HfVAsP (Imm2), on the lattice of TaVAsP by DFT (PBE) => density of states within about 0.2 eV of the Fermi level 0.747 states/eV per atom, mean Fermi velocity 2.151 10⁵ m/s, spin polarisation near the Fermi level -16.82 %, largest spin moment on one atom 0.233 μB
MnFeNi6 (P4/mmm), +3% uniaxial strain along [001], other dimensions held by MEAM (force field) => energy relative to the unstrained cell 7.551 meV/atom, uniaxial stress, positive in tension 6.962 GPa
Bi2Mn2O3Se2 (#139), uniaxial strain ε = +3% along [100] by DFT-LDA (remark: not the ground state) => calculated band gap 0.00 eV
KCoO2 (Cmme), -1% biaxial strain in the (110) plane by DFT (PBEsol) => net moment 0.00 μB per atom
AuSbSn2 (#164) by r²SCAN+rVV10 (remark: doubtful) => mean Fermi velocity 10.51 10⁵ m/s
In2PAs (#8) by GFN1-xTB (tight binding) => elastic Debye temperature 214.1 K
CaSrTi2O6 (#99) by DFT (PBEsol) => density 4.547 g/cm³, mean distance to the nearest neighbour 2.031 Å, lattice constant a 3.861 Å, lattice constant c 7.825 Å, mean distance from the Ca site to its 12 nearest neighbours 2.730 Å
cubic sodium tetraselenoantimonate, +2.4% (001) biaxial strain, out-of-plane dimension fixed by DFT (PBE) => mean distance to the nearest neighbour 2.758 Å, shortest distance from Sb to its first shell of neighbours 2.523 Å, longest distance from Sb to its first shell of neighbours 2.523 Å
TiMoN (I-4m2) by revPBE => density of states within about 0.2 eV of the Fermi level 0.518 states/eV per atom
V3As2Se3 (#189) by DFT-LDA (remark: not the ground state) => net moment 0.37 μB per atom
TaMoS4 (P-6m2), -1.5% biaxial strain in the (0001) plane by PBE+D3(BJ) => strain normal to the (0001) plane 0.388 %
InGa3P4 (#160), +1.6% biaxial strain parallel to (11-20) by DFT (PBEsol) => hole mass (harmonic mean over directions) 0.208 m_e, energy relative to the unstrained cell 5.441 meV/atom, mean in-plane stress, positive in tension 2.602 GPa
ZrPtSi (Pnma), +3.6% shear strain between [001] and [010] by DFT (PBE) (remark: without LO-TO splitting) => top optical phonon 377 cm⁻¹
Pb2SbBr (#156) by PET-OMat-S (machine-learned potential) => volume 39.7 Å³ per atom
In2Al5P7 (I-4m2), on the lattice of In2Al5As7 by DFT (PBEsol) => mean distance to the nearest neighbour 2.489 Å, mean distance from the P site to its 4 nearest neighbours 2.510 Å
Fe2NF (#166) by LAK => net moment 1.71 μB per atom